According to r²SCAN+U, Fe-langasite Ba3Fe3TaSi2O14 (remark: the magnetic order is undecided) has a net magnetization of 0.22 μB/atom. According to r²SCAN+rVV10, Zr3Ag (space group #194) has a shear modulus of 25.5 GPa and a modulus of elasticity in tension of 70.5 GPa. At the r²SCAN, for the best-conducting or the mean polarisation level, Sr2Te5F2 (space group #63) shows a lowest plasmon energy for the electric field along the most conductive direction or averaged over directions of 4.39 eV. At the HSE level, RbGaSb4 (space group #62) shows a calculated energy gap of 0.87 eV.